Simulation summary

formula  space group  system  functional  result
TaNi₂Mo₈  C2/m  -  EAM (force field)  minimum optical phonon frequency ω_min at the Γ point (imaginary modes negative) 109.7 1/cm
3R-Lu₂CCl₂  -  at 1 GPa  TASK  conduction-band effective mass 0.53 mₑ
HfZrVSe6  P3m1  -  PBEsol  calculated density 6.611 g/cm3; mean nearest-neighbor separation 2.677 Å; lattice constant a 4.162 Å; cell length c 13.30 Å; V-site bond length averaged over the 6 nearest neighbours 2.589 Å
MgCN₂  P6₃/mmc  -  PBEsol  volume per atom 11 A^3/atom
Ca₂HfS₄  Pbam  -  GLLB-SC  conduction-band effective mass 0.63 mₑ
Pb₃Cd₂Te₅  R-3m  -  r²SCAN  formation energy per atom -0.5 eV atom⁻¹
PbZn₅S₄Te₂  R3  -  evGW0@r²SCAN  calculated min. direct gap 3.315 eV; median optical transition energy 6.246 eV
HfVS₂Se₂  P-3m1  constrained to the HfTaS₂Se₂ lattice  r²SCAN+rVV10  calculated energy gap 0.0 eV